DFT results

| crystal | space group | system | method | remark | result |
|---|---|---|---|---|---|
| IrSnTe4 | P2/m | - | MACE-MPA-0 (machine-learned potential) | doubtful: it includes the strain energy of another functional's geometry | energy of formation -0.25 eV/atom |
| SrCaS₂O₈ | R3̄ | -1.6% uniaxial strain parallel to [0001] | PBEsol | - | hole mass (harmonic mean over directions) 2.918 m_e; energy relative to the unstrained cell 0.641 meV/atom; uniaxial stress, positive in tension -0.744 GPa |